First-principles data

1. amorphous HfO2 with a surface F density of 6.7 nm⁻², reaction Ru(tmm)(CO)3 → Ru(tmm)(CO)2* + CO (Ru(tmm)(CO)3 = tricarbonyl(trimethylenemethane)ruthenium) at a full inhibitor layer of butanethiol (bound by BuSH + F* → C4H9S* + HF; 4.2 per nm²), 1.19 nm² of surface per supercell: ωB97M-V//r2SCAN+rVV10 (remark: not checked against measurements; a surface atom is drawn up, over an unknown barrier; one patch of a glass that a learned potential made; the slab has a lower form) energy change of reaction from isolated reactants to adsorbed products 2.14 eV, overall reaction energy, separated reactants to separated products 2.16 eV
2. bare TiN(100) slab, H2 adsorbed on a full inhibitor layer of methanesulfonic acid (bound by MeSO3H → CH3SO3* + ½ H2; 5.6 per nm²), 1.78 nm² of surface per supercell: transition-state theory on optB88-vdW//r2SCAN+rVV10 (remark: r2SCAN+rVV10 missed its lab check on layers' densities and losses) log10 k_des (k_des in s⁻¹) for desorption of the intact molecule at 150 °C 12.7, log10 k_des (k_des in s⁻¹) for desorption of the intact molecule at 250 °C 12.6, log10 k_des (k_des in s⁻¹) for desorption of the intact molecule at 350 °C 12.6, log10 k_des (k_des in s⁻¹) for desorption of the intact molecule at 450 °C 12.6
3. bare (0001) face of ruthenium, reaction TiBr4 → TiBr3* + Br* at a full inhibitor layer of aniline (bound by aniline → C6H6N* + ½ H2; 1.9 per nm²), less one molecule per cell,, surface cell area 1.57 nm², p = 10 Pa: transition-state theory on rev-vdW-DF2//r2SCAN+rVV10 (remark: not checked against measurements; from a constrained structure, not a true saddle; other bonds change too; with estimated vibrations) base-10 logarithm of the per-site net rate in s⁻¹ at 250 °C, assuming no competing reactions 4.1, base-10 logarithm of the per-site net rate in s⁻¹ at 400 °C, assuming no competing reactions 4.0, base-10 logarithm of the per-site net rate in s⁻¹ at 550 °C, assuming no competing reactions 4.0
4. bare W(110), (cyclopentadienyl)trimethoxohafnium adsorbed on a full inhibitor layer of aniline (bound by aniline → C6H6N* + ½ H2; 2.7 per nm²), 1.48 nm² cell, gas at 10 Pa: transition-state theory on r2SCAN+rVV10 (remark: not checked against measurements; with estimated vibrations) log10 θ_eq of the intact molecule at 250 °C, neglecting reactions -6.5
5. bare (111) face of copper, reaction [C7H8N]* + HfCl4 → Cl* + [C7H8N]HfCl3 at a full inhibitor layer of p-toluidine (bound by toluidine → C7H8N* + ½ H2; 4.0 per nm²), less one molecule per cell,, surface cell area 1.48 nm², p = 10 Pa: transition-state theory on r2SCAN+rVV10 (remark: not checked against measurements; from a constrained structure, not a true saddle; the products lie above the transition state; the top may be a constrained point on the way into the layer; with estimated vibrations) Arrhenius parameter E_a for the rate constant from the adsorbed state at 250 °C 0.46 eV, log10 A (s⁻¹), reaction from the adsorbed state, 250 °C 13.1, common logarithm of the forward reaction rate coefficient (per second, from the adsorbed state) at 250 °C 8.7, log10 of the fraction of impinging molecules that react at 250 °C -3.6
6. amorphous SiO2 with 4.1 OH per nm², reaction [C6H5O3P]H* + Ru(EtCp)2 → [C6H5O3P]Ru(EtCp)* + EtCpH (Ru(EtCp)2 = bis(ethylcyclopentadienyl)ruthenium) at a full inhibitor layer of phenylphosphonic acid (bound by PhPO3H2 + OH* → PC6H6O3* + H2O; 3.4 per nm²), less one molecule per cell,, 1.45 nm² cell, gas at 10 Pa: transition-state theory on optB88-vdW//r2SCAN+rVV10 (remark: not checked against measurements; an unconfirmed saddle; one patch of a glass that a learned potential made; the separated products may be too high; the slab has a lower form; with estimated vibrations) base-10 logarithm of the per-site net rate in s⁻¹ at 150 °C, assuming no competing reactions -19.3, base-10 logarithm of the per-site net rate in s⁻¹ at 250 °C, assuming no competing reactions -16.3, base-10 logarithm of the per-site net rate in s⁻¹ at 350 °C, assuming no competing reactions -14.2
7. amorphous WO3 with 4.1 × 10¹⁴ OH/cm² (model of W native oxide), reaction O-[C5H13O2Si]* + HfCl4 → O-HfCl3* + [C5H13O2Si]Cl at a full inhibitor layer of trimethoxy(propyl)silane (bound by Si(nPr)(OMe)3 + H* → SiC5H13O2* + CH4O; 2.0 per nm²), less one molecule per cell,, surface cell area 1.46 nm², p = 10 Pa: transition-state theory on ωB97M-V//r2SCAN+rVV10 (remark: not checked against measurements; a higher saddle may lie on the way; an unconfirmed saddle; one patch of a glass that a learned potential made; the by-product is still bonded; with estimated vibrations) base-10 logarithm of the per-site net rate in s⁻¹ at 150 °C, assuming no competing reactions -17.5, base-10 logarithm of the per-site net rate in s⁻¹ at 250 °C, assuming no competing reactions -11.7, base-10 logarithm of the per-site net rate in s⁻¹ at 350 °C, assuming no competing reactions -7.9